With the study of doping limits (r2SCAN+rVV10, against HSE06's band edges), we obtain for CsScTeSe (No. 164) a p-type doping limit above the valence-band top of -0.86 eV and a n-type doping limit below the conduction-band bottom of -0.11 eV. With the study of doping limits (r2SCAN, against HSE06's band edges), we obtain for Na3AuO2 (No. 136) a p-type doping limit above the valence-band top of 0.04 eV.